Computed values

Fe5Co2Ni (space group Pm), neutral Fe vacancy (next to 6 Fe and 2 Ni), 32-atom cell
functional: DFT-PBEsol
electronic density of states near the Fermi level (within about 0.4 eV): 1.004 states/eV per atom
spin polarization near the Fermi level: -43.51 %
total magnetization of the cell: 65.33 μB
maximum local spin moment: 2.753 μB

Ni4RuSi10 (space group #12), palladium incorporated on the nickel sublattice (PdNi) (site 2 of 2), 1/12 substitution
functional: DFT-r2SCAN
electronic density of states near the Fermi level (within about 0.4 eV): 0.236 states/eV per atom

CuRh2 (space group #164)
functional: HSE12s
electronic density of states near the Fermi level (within about 0.4 eV): 0.814 states/eV per atom

Al4PtCa (space group #11), lead incorporated on the aluminum sublattice (PbAl) (4-fold site), 1/16 substitution
functional: WC
electronic density of states near the Fermi level (within about 0.4 eV): 0.313 states/eV per atom

GaIn3P2Sb2 (space group #6), cadmium incorporated on the indium sublattice (CdIn) (site 1 of 3), 1/12 substitution
functional: TM
electronic density of states near the Fermi level (within about 0.4 eV): 0.137 states/eV per atom

Ti5Mo3N4 (space group Pmm2), neutral Ti vacancy (site 2 of 5), 24-atom cell
functional: DFT-PBEsol
electronic density of states near the Fermi level (within about 0.4 eV): 0.626 states/eV per atom

Ir3Fe (space group #221), indium incorporated on the iridium sublattice (InIr), 1/24 substitution
functional: r²SCAN+rVV10
electronic density of states near the Fermi level (within about 0.4 eV): 0.845 states/eV per atom
spin polarization near the Fermi level: 20.33 %
maximum local spin moment: 3.299 μB

VTiO4 (space group #51)
functional: BEEF-vdW
electronic density of states near the Fermi level (within about 0.4 eV): 0.314 states/eV per atom
spin polarization near the Fermi level: 94.32 %
maximum local spin moment: 1.036 μB

A15 IrTi3 (space group #223), antimony incorporated on the titanium sublattice (SbTi), 1/24 substitution
functional: r²SCAN+SOC
electronic density of states near the Fermi level (within about 0.4 eV): 1.156 states/eV per atom

C15 NbCr2 (space group Fd-3m)
functional: DFT (LDA)
electronic density of states near the Fermi level (within about 0.4 eV): 1.171 states/eV per atom

OsPuB4 (space group #65)
functional: r²SCAN-L
remark: not the ground state
electronic density of states near the Fermi level (within about 0.4 eV): 0.482 states/eV per atom
spin polarization near the Fermi level: 52.31 %
maximum local spin moment: 4.487 μB

SnSc3CN (space group #164)
functional: SCAN+rVV10
remark: doubtful
electronic density of states near the Fermi level (within about 0.4 eV): 0.345 states/eV per atom

BiAuMgTe3 (space group #11)
functional: DFT-PBEsol
electronic density of states near the Fermi level (within about 0.4 eV): 0.232 states/eV per atom

Ta3TiMg3N8 (space group #166)
functional: DFT-HSE06
electronic density of states near the Fermi level (within about 0.4 eV): 0.146 states/eV per atom

Mo2Nb2CN3 (space group #156)
functional: DFT-r2SCAN
electronic density of states near the Fermi level (within about 0.4 eV): 0.399 states/eV per atom

IrYSi3 (space group #107), arsenic incorporated on the silicon sublattice (AsSi) (5-fold site), 1/15 substitution
functional: DFT-PBEsol
electronic density of states near the Fermi level (within about 0.4 eV): 0.309 states/eV per atom

W3Cr2Sc (space group #8)
functional: DFT-r2SCAN
electronic density of states near the Fermi level (within about 0.4 eV): 0.746 states/eV per atom
energy relative to the composition-weighted average of ScCr5 and ScW5 in their C2/m forms: -5.478 meV atom⁻¹

Ba4CaAl5Sn (space group P-6m2), neutral Ba vacancy (14-fold site), 33-atom cell
functional: DFT-HSE06
electronic density of states near the Fermi level (within about 0.4 eV): 0.371 states/eV per atom

WTaS3Se (space group #1), niobium incorporated on the tantalum sublattice (NbTa) (next to 6 S), 1/4 substitution
functional: BEEF-vdW
electronic density of states near the Fermi level (within about 0.4 eV): 0.465 states/eV per atom

AlGa4Cu3La2 (space group #115), neutral gallium vacancy defect (VGa) (site 2 of 3), 30 atoms/cell
functional: DFT-PBEsol
electronic density of states near the Fermi level (within about 0.4 eV): 0.528 states/eV per atom

D022 Al3V, silver incorporated on the vanadium sublattice (Ag_V), 1/9 substitution
functional: DFT-HSE06
electronic density of states near the Fermi level (within about 0.4 eV): 0.158 states/eV per atom

MgLaZn (space group P31m), Li substituting for Zn (next to 6 La and 3 Mg), 1 in 9
functional: MS0
electronic density of states near the Fermi level (within about 0.4 eV): 0.829 states/eV per atom

Al3ZnCa3Ge2 (space group #189), neutral aluminum antisite on the germanium site (AlGe), 27 atoms/cell
functional: WC
electronic density of states near the Fermi level (within about 0.4 eV): 0.319 states/eV per atom

ordered Ge3.5Si1.5C2 (space group #8), neutral interstitial germanium (Ge_i), 42 atoms/cell
functional: DFT-HSE06
electronic density of states near the Fermi level (within about 0.4 eV): 0.124 states/eV per atom

Pd2V (space group #12)
functional: DFT-r2SCAN
electronic density of states near the Fermi level (within about 0.4 eV): 0.805 states/eV per atom

Ti3HfCN3 (space group Amm2), neutral C interstitial, 32-atom cell
functional: r²SCAN+SOC
electronic density of states near the Fermi level (within about 0.4 eV): 0.334 states/eV per atom

Au8PdMg2 (space group #12)
functional: DFT-PBEsol
electronic density of states near the Fermi level (within about 0.4 eV): 0.280 states/eV per atom
modulus of rigidity (Hill average): 39.75 GPa
E_Hill: 109.5 GPa
ν_VRH: 0.377
polycrystalline P-wave velocity: 3.588 km/s
shear sound speed (polycrystalline): 1.593 km/s

TaZrS2Te2 (space group #156)
functional: optB88-vdW
electronic density of states near the Fermi level (within about 0.4 eV): 0.489 states/eV per atom

AlZn2Y3Mg3 (space group #157), neutral zinc vacancy defect (VZn), 27 atoms/cell
functional: DFT-r2SCAN
electronic density of states near the Fermi level (within about 0.4 eV): 0.655 states/eV per atom

MoN (space group Pm-3m)
functional: DFT-PBEsol
electronic density of states near the Fermi level (within about 0.4 eV): 0.359 states/eV per atom

A15 RhCr3
functional: HISS
electronic density of states near the Fermi level (within about 0.4 eV): 0.801 states/eV per atom

ordered Sn0.5Ge0.1875Si0.3125 (space group #6), arsenic incorporated on the silicon sublattice (AsSi) (site 3 of 5), 1/10 substitution
functional: DFT (LDA)
electronic density of states near the Fermi level (within about 0.4 eV): 0.143 states/eV per atom